Simulation summary

formula, space group, system, theory, remark, surface energy [J/m2]
Y₂RuNi(110) surface, Fm3̄m, 9.5 Å film, DFT-PBEsol, -, 1.46
GaPbIO6, P312, "(11-20) surface, 10.3 Å film", DFT-PBEsol, -, 0.98
ZrAg2, I4/mmm, "(100) surface, 3.5 Å film", DFT-r2SCAN, -, 1.64
Rh₂Pd(100) surface, I4/mmm, 5.4 Å film, SOGGA, doubtful: it includes the strain energy of another functional's geometry, 2.72
ScPdCuSn(110) surface, F4̄3m, 6.8 Å film, PET-MAD-S 1.6 (machine-learned potential), -, 1.29
La₂Cu₆P₃(101̄0) surface, P6̄2m, 6.2 Å film, DFT-PBEsol, -, 1.11
Sr5Mg, R32, "(10-10) surface, 4.0 Å film", vdW-DF-C09, doubtful: it includes the strain energy of another functional's geometry, 0.70
RbCl₃(100) surface, P1̄, 11.0 Å film, DFT-PBEsol, -, 0.06
BeAg2SnSe4, I-4, "(100) surface, 8.8 Å film", r²SCAN+rVV10, doubtful: it includes the strain energy of another functional's geometry, 0.79
Hf₂MoPtSi₂(010) surface, Pmc2₁, 15.4 Å film, DFT-r2SCAN, -, 2.41
BaTiO3, P21/m, "(001) surface, 18.9 Å film", DFT-r2SCAN, -, 0.40
BeAg₂SnS₄(100) surface, I4̄, 5.6 Å film, PET-MAD-S 1.6 (machine-learned potential), -, 0.65
YNiAu(001) surface, P2₁/c, 13.7 Å film, rMS-RPBEl, doubtful: it includes the strain energy of another functional's geometry, 1.40
Sr₂CaAu₂(101) surface, P4/mbm, 11.8 Å film, DFT-r2SCAN, doubtful: it includes the strain energy of another functional's geometry, 0.71
RbIn4I5, I4/m, "(100) surface, 10.9 Å film", DFT-HSE06, -, 0.06
Ba₄AsBr₅(100) surface, Immm, 7.3 Å film, vdW-DF3-opt1, doubtful: it includes the strain energy of another functional's geometry, 0.55
Zn₃SSeTe(100) surface, Imm2, 6.0 Å film, r²SCAN+D3(BJ), -, 0.55
Ti5Se4, I4/m, "(101) surface, 9.7 Å film", MACE-MPA-0 (machine-learned potential), -, 1.18
MgGa12, Im-3, "(001) surface, 11.6 Å film", PET-OMat-S (machine-learned potential), -, 0.43
ScCuIn(101̄0) surface, P6̄2m, 12.7 Å film, MACE-MPA-0 (machine-learned potential), -, 1.24
Nb₃Rh₇(100) surface, C2/m, 13.7 Å film, DFT (LDA), doubtful: it includes the strain energy of another functional's geometry, 2.75
La₂PAs(112̄0) surface, R3̄m, 6.4 Å film, r²SCAN+rVV10, doubtful: it includes the strain energy of another functional's geometry, 1.48
YNiGe₂(100) surface, Cmcm, 6.1 Å film, DFT-r2SCAN, -, 1.40
EuAl₂Ge₂(112̄0) surface, P3̄m1, 6.3 Å film, DFT-HSE06, doubtful: it includes the strain energy of another functional's geometry, 0.91
Co₃Ni₂Si₅(110) surface, P4/mmm, 7.9 Å film, HISS, doubtful: it includes the strain energy of another functional's geometry, 0.86
Mg₂Zn₃S₅(100) surface, Imm2, 5.8 Å film, DFT (LDA), doubtful: it includes the strain energy of another functional's geometry, 0.71
Ta2Nb, P-3m1, "(10-10) surface, 4.0 Å film", WC, doubtful: it includes the strain energy of another functional's geometry, 2.89
InSbSe₂(112̄0) surface, R3̄m, 6.2 Å film, r²SCAN+rVV10+SOC, doubtful: it includes the strain energy of another functional's geometry, 0.51
Pt₂Au₃Ag₂(001) surface, C2/m, 17.0 Å film, DFT-HSE06, doubtful: it includes the strain energy of another functional's geometry, 0.96
FeCo₂Ni₂(101̄1) surface, R3̄m, 4.2 Å film, SevenNet-l3i5 (machine-learned potential), -, 1.97
SrCu2Sn, R-3m, "(11-20) surface, 6.7 Å film", PET-MAD-S 1.6 (machine-learned potential), -, 0.96
TaWMo(100) surface, I4mm, 12.7 Å film, HISS+SOC, doubtful: it includes the strain energy of another functional's geometry, 4.18